Simulation summary

Pt4Pd3Au5 in Cm
functional: DFT (PBEsol)
density of states within about 0.4 eV of the Fermi energy: 0.896 states/eV per atom
Hill-averaged shear modulus GH: 51.33 GPa
Young's modulus (Voigt–Reuss–Hill average): 142.8 GPa
largest normal-mode wavenumber at the simulation cell's Brillouin-zone center: 201.3 1/cm
polycrystalline Poisson's ratio ν (Hill average): 0.391
speed of sound (longitudinal, polycrystalline): 3.947 km/s

BaSiP2O8 in C2/m, -1% [010] uniaxial strain
functional: DFT (r2SCAN)
volume: 12.5 A^3/atom

CaAlGaSe4 in Ama2
functional: DFT (r2SCAN)
calculated direct band gap: 2.867 eV

W5VN6 in P-6m2
functional: optB86b-vdW
density of states within about 0.4 eV of the Fermi energy: 0.505 states/eV per atom

Ca2LaYZn2 in Pm
functional: DFT (PBEsol)
remark: doubtful: it relaxed to a cell whose proportions differ from the given one's by over 8%
volume: 28.0 A^3/atom

Cu2CdSnSeTe3 in Cm
functional: DFT (LDA)
calculated E_gap: 0.00 eV

CaHfF6 in Fm-3m
functional: DFT (PBEsol)
remark: doubtful: two programs disagree under PBEsol; without LO-TO splitting
highest optical phonon frequency at Γ: 631 1/cm

In3AlN3Sb in Cm
functional: DFT (PBEsol)
volume: 17.5 A^3/atom

ScCu2Ga3 in P6/mmm
functional: DFT (PBEsol)
ΔEf: -0.31 eV/atom

Li2HgBr4 in I-42m, at 0.5 GPa
functional: HISS
calculated E_gap: 4.06 eV

BaSrW2O8 in I-4
functional: TM
remark: doubtful
conduction-band effective mass: 1.90 m_e

AlIn3P2Sb2 in Cm
functional: DFT (r2SCAN)
conduction-band effective mass: 0.07 m_e